First-principles data

compound & symmetry & system & expt. & theory & remark & work function [eV] \\
\hline
Hf3ZrSe7Te & Cm & sheet, 2 layers & - & LDA & doubtful & 5.4 \\
ordered Ta$_{0.5}$Nb$_{0.5}$C & P$\bar{6}$m2 & (11$\bar{2}$0) surface, 3.7 Å slab & - & PBEsol & - & 4.0 \\
ordered Ti$_{0.5}$Zr$_{0.5}$Te$_2$ & P2/m & free-standing 2D crystal, layer count 1 & - & rev-vdW-DF2 & - & 5.1 \\
Ru & - & (10-10) film, about 9 Å thick, with Pt for the outermost Ru & - & PBEsol & - & 5.5 \\
MoP & P63/mmc & (10-10) surface, 11.1 Å film & - & PBEsol & - & 4.8 \\
rock-salt HfC & Fm-3m & (001) surface, 18.6 Å film & HfC (Fm-3m): work function = 4 eV & PBE & - & 4.1 \\
tetragonal BCr & - & (110) surface, 6.1 Å slab & BCr (Cmcm): work function = 3.03 eV (298 K) & LDA & - & 5.3 \\
N$_3$Nb$_2$Ta & - & (10$\bar{1}$0)-cut slab, approximately 7 Å in thickness, {11-20}-oriented with respect to the parent hexagonal axes & - & PBEsol & - & 4.2 \\
N$_2$TaV & Imm2 & (100) surface, 5.7 Å slab & - & PBE & - & 3.8 \\
Fe$_2$PdPt & Pmmm & (110) surface, 4.3 Å slab & - & WC & - & 4.9 \\
Ru2CoPtAl4 & P4/mmm & (110) slab, 4.2 Å thick film & - & r2SCAN & - & 4.8 \\
ScVB2 & Pmn21 & (100) surface, 7.6 Å film & - & PBEsol & - & 3.6 \\
Pb$_4$SeSnTe$_4$ & Imm2 & (100) surface, 6.9 Å slab & - & revPBE & doubtful & 4.0 \\
CoRu & R$\bar{3}$m & (11$\bar{2}$0) surface, 5.2 Å slab & - & LDA & - & 4.5 \\
Pt$_2$SSe$_2$Te & - & Ga at the Pt position ($\mathrm{Ga_{Pt}}$) (next to 3 Se and 3 Te) in a sheet, 1 of 8 replaced & - & LDA & doubtful & 5.5 \\
ZnBi & Pbca & (001) surface, 12.3 Å film & - & LDA & - & 4.3 \\
C$_2$SiTa & P6$_3$mc & (10$\bar{1}$0) surface, 8.4 Å slab & - & PBE & - & 4.0 \\
B2 AlIr & - & (110) surface, 4.2 Å slab & - & PBEsol & - & 5.1 \\
ordered Zr$_{0.5}$Ti$_{0.5}$Si & Pmn2$_1$ & (100) surface, 9.3 Å slab & - & LDA & - & 3.7 \\
CaLaCd2 & - & (110) film, about 11 Å thick, with Y for the outermost Ca & - & r2SCAN & - & 3.4 \\
CoIrSi$_2$ & P2$_1$ & (001) surface, 13.7 Å slab & - & PBEsol & - & 4.8 \\
AsNbPTa & Imm2 & (100) surface, 11.8 Å slab & - & PBE & - & 4.7 \\
CoGeNiSi & P2$_1$ & (001) surface, 9.2 Å slab & - & PBE & - & 4.4 \\
Mn2SiGe & P21 & (100) surface, 4.6 Å film & - & LDA & - & 4.6 \\